Simulation summary

cubic ZrC [#225], Ru dissolved, rich limits set by the pure elements or spontaneous vacancies, ignoring other compounds
functional: DFT (r2SCAN)
remark: this method missed its lab check; this route is in doubt
activation energy for Zr-vacancy-mediated diffusion at equilibrium under Zr-rich conditions, referenced to the most stable site: 10.11 eV
activation energy for Zr-vacancy-mediated diffusion at equilibrium under C-rich conditions, referenced to the most stable site: 8.96 eV

cubic ZrN [#225], Cu dissolved, rich limits set by the pure elements or spontaneous vacancies, ignoring other compounds
functional: DFT (r2SCAN)
remark: this method missed its lab check
activation energy for Zr-vacancy-mediated diffusion at equilibrium under Zr-rich conditions, referenced to the most stable site: 6.32 eV
activation energy for N-vacancy-mediated diffusion at equilibrium under Zr-rich conditions, referenced to the most stable site: 3.01 eV
activation energy for Zr-vacancy-mediated diffusion at equilibrium under N-rich conditions, referenced to the most stable site: 2.88 eV
activation energy for N-vacancy-mediated diffusion at equilibrium under N-rich conditions, referenced to the most stable site: 8.43 eV

hexagonal ZrB2 [#191], Mo dissolved, rich limits set by the pure elements or spontaneous vacancies, ignoring other compounds
functional: optB86b-vdW on r2SCAN geometries
remark: the same calculation in r2SCAN missed its lab check; may not be converged with the cell's size; this route is in doubt
activation energy for Zr-vacancy-mediated diffusion at equilibrium under Zr-rich conditions, referenced to the most stable site: 11.21 eV
activation energy for Zr-vacancy-mediated diffusion at equilibrium under B-rich conditions, referenced to the most stable site: 8.05 eV